Computed values

r2SCAN meta-GGA run on Ca4LiNa3Sn4Tl4 (P-43m) (remark: doubtful: the gap is so narrow that the bands may be inverted) finished: electron effective mass m* = 0.20 m₀
WC run on Y3Sc3In2N8 (P2/m) finished: electron effective mass m* = 0.27 m₀